First-principles data

compound & symmetry & system & functional & remark & energy of formation [eV] \\
\hline
ordered Ta$_{0.8125}$Nb$_{0.1875}$ & Amm2, no. 38 & neutral tantalum vacancy defect (site 2 of 7), supercell of 32 atoms, under niobium-rich conditions & N12 & doubtful: it includes the strain energy of another functional's geometry & 3.21 \\